First-principles data

Q: What does DFT-PBEsol give for ordered Sn0.25Ge0.75S0.25Se0.75 (Pmm2) (+0.75% uniaxial strain along [001])?
A: The longest Se–neighbour distance in the first coordination sphere is 3.098 angstrom.

Task: estimate the rVV10 result for WPtSe4 (P2/m) (at 0.5 GPa).
Answer: longest Se–neighbour distance in the first coordination sphere 2.619 angstrom and ΔV/V -1.172 %

Q: What does PBE+D3(BJ) give for ZrMoSe2Te2 (Cm) (+2% uniaxial strain along [001])?
A: The longest Se–neighbour distance in the first coordination sphere is 2.643 angstrom and the mean lateral strain ε_lat is -0.548 %.

Q: What does DFT-PBEsol give for Mg7PbSe6Te2 (Amm2) (-2.4% uniaxial strain along [001])?
A: The longest Se–neighbour distance in the first coordination sphere is 2.601 angstrom and the mean lateral strain ε_lat is 1.031 %.

Task: estimate the DFT-PBEsol result for Cd6S3Se2Te (Cm) (-1% uniaxial strain along [001]).
Answer: longest Se–neighbour distance in the first coordination sphere 2.653 angstrom and mean lateral strain ε_lat 0.381 %

Task: estimate the DFT-PBEsol result for Ga6Se7 (P21/m) (at 2 GPa).
Answer: longest Se–neighbour distance in the first coordination sphere 2.710 angstrom and ΔV/V -3.693 %

Task: estimate the PBE+D3(BJ) result for ordered WS1.25Se0.75 (Pm) (-0.5% biaxial strain in the (001) plane).
Answer: longest Se–neighbour distance in the first coordination sphere 2.527 angstrom and ε⊥ (normal to the (001) plane) 0.175 %

Q: What does PBE+D3(BJ) give for HfSnS2Se2 (Pm) (at 3 GPa)?
A: The longest Se–neighbour distance in the first coordination sphere is 2.695 angstrom and the ΔV/V is -7.150 %.

Task: estimate the rev-vdW-DF2 result for ordered MoS0.25Se1.75 (Pm) (-0.75% biaxial strain in the (001) plane).
Answer: longest Se–neighbour distance in the first coordination sphere 2.542 angstrom and ε⊥ (normal to the (001) plane) 0.330 %

Task: estimate the DFT-PBE result for Ca2SeSO6 (Pmn21) (+1.2% biaxial strain in the (001) plane).
Answer: longest Se–neighbour distance in the first coordination sphere 1.728 angstrom and ε⊥ (normal to the (001) plane) -1.352 %

Task: estimate the DFT-PBE result for monoclinic Cr3Se4 (C2/m) (+0.8% uniaxial strain along [010]).
Answer: longest Se–neighbour distance in the first coordination sphere 2.661 angstrom and mean lateral strain ε_lat -0.225 %

Task: estimate the DFT-PBEsol result for ZnC2Se2 (Pc) (at 6 GPa).
Answer: longest Se–neighbour distance in the first coordination sphere 2.048 angstrom and ΔV/V -7.636 %

Task: estimate the rev-vdW-DF2 result for PtPdSe4 (P21/c) (at 0.5 GPa).
Answer: longest Se–neighbour distance in the first coordination sphere 2.479 angstrom and ΔV/V -1.692 %

Q: What does rev-vdW-DF2 give for WMo3Se2Te6 (Pm) (+1% biaxial strain in the (001) plane)?
A: The longest Se–neighbour distance in the first coordination sphere is 2.571 angstrom and the ε⊥ (normal to the (001) plane) is -0.528 %.

Task: estimate the DFT-PBEsol result for HgGeSe2 (Pmn21) (-1.2% biaxial strain in the (001) plane).
Answer: longest Se–neighbour distance in the first coordination sphere 3.108 angstrom and ε⊥ (normal to the (001) plane) 0.575 %

Q: What does DFT-PBE give for ordered Mg0.5Cd0.25Zn0.25Se (Pm) (-1% uniaxial strain along [100])?
A: The longest Se–neighbour distance in the first coordination sphere is 2.672 angstrom and the mean lateral strain ε_lat is 0.298 %.